HISS gives a neutral S-on-Pt antisite (site 2 of 3) in VPt3SSe7 in Pm (24-atom cell) a M_tot per cell of 2.964 Bohr magnetons and a maximum local spin moment of 1.774 Bohr magnetons.

DFT (LDA) gives the (001) surface of Ir2Ni in I4/mmm (21.6 Å film) a work function of 5.95 eV.

SevenNet-l3i5+D3(BJ) (machine-learned potential) gives an Al dopant on an In site (Al_In) (site 6 of 6) in In6GaAs7 in Cm, monoclinic (1/18 substitution) a substitution energy of -0.59 eV.

hybrid DFT (HSE06) predicts that CdGa2GeN4 in I-42m has an orientationally averaged effective hole mass (harmonic average) of 0.437 m0.

r2SCAN+SOC predicts that In3Te in P4/mmm (remark: doubtful) has a mean density of states in a window of roughly ±0.2 eV centred on EF of 0.261 states/eV per atom.

DFT (r2SCAN) predicts that an Ag dopant on a W site (Ag_W) in triclinic CuWO4 in P-1, triclinic (1/4 substitution) (remark: not the ground state) has a maximum local spin moment of 0.852 Bohr magnetons.

HISS gives the (110) surface of MgHfPt2Sb2 in I-42d, tetragonal (d_slab = 4.5 Å) a calculated band gap of 0.57 eV.

SevenNet-l3i5 (machine-learned potential) predicts that MgMo4Ir5 in P4/mmm has a lowest optical phonon frequency at Γ (imaginary shown as negative) of 45.52 cm-1.

hybrid DFT (HSE06) predicts that the (111) surface of Y6Al2O in Fm-3m, cubic (d_slab = 5.5 Å) has a work function of 3.75 eV.

DFT (r2SCAN) predicts that a Sc dopant on a Zr site (Sc_Zr) in Zr2Pd9Ge in P4/mmm, tetragonal (1/4 substitution) has a cell length a of 3.970 Å, a cell parameter along the c axis of 11.83 Å, a mean distance between the dopant and its 12 nearest neighbours of 2.816 Å and a relative change in volume per atom of -0.362 %.

HISS predicts that GeSi5 in P2/c, monoclinic has a calculated band gap of 1.36 eV.

DFT (PBEsol) predicts that the (110) surface of Fr2Te3 in Cmc2_1, orthorhombic (d_slab = 20.8 Å) has an E_vac − E_VBM of 4.00 eV.